Calculated properties

- AgCuAl (Imm2), (010) surface, 4.8 Å film: PBE (remark: doubtful: it includes the strain energy of another functional's geometry) surface energy 1.42 J/m²
- 4H-ZnS, (11-20) surface, 3.8 Å thick layer: PBEsol surface energy 0.42 J/m²
- Cu4Co (C2/m), (100) surface, 3.7 Å thick layer: EAM (force field) surface energy 1.81 J/m²
- VTa2C3 (Immm), (010) surface, 10.9 Å thick layer: r2SCAN surface energy 1.57 J/m²
- ε-TaN (P-62m), (10-10) surface, 7.5 Å thick layer: PBEsol surface energy 2.99 J/m²
- SnMg3 (P6_3/mmc), (0001) surface, 15.6 Å thick layer: PBE (remark: doubtful: it includes the strain energy of another functional's geometry) surface energy 0.47 J/m²
- RuCoNiAl (F-43m), (110) surface, 6.1 Å film: r2SCAN (remark: doubtful: it includes the strain energy of another functional's geometry) surface energy 2.22 J/m²
- Nb6AsP5 (Imm2), (010) surface, 15.0 Å thick layer: PBE (remark: doubtful: it includes the strain energy of another functional's geometry) surface energy 2.65 J/m²
- Al2CuMg (Cmcm), (001) surface, 3.5 Å thick layer: PET-OMat-S (machine-learned potential) surface energy 1.44 J/m²
- Sn8CuAu (C222), (010) surface, 18.3 Å thick layer: LDA (remark: doubtful: it includes the strain energy of another functional's geometry) surface energy 0.47 J/m²
- AlCoFeV (F-43m), (110) surface, 4.0 Å thick layer: SevenNet-l3i5 (machine-learned potential) surface energy 2.17 J/m²
- Zn5S4Se (Imm2), (100) surface, 3.8 Å film: r2SCAN surface energy 0.41 J/m²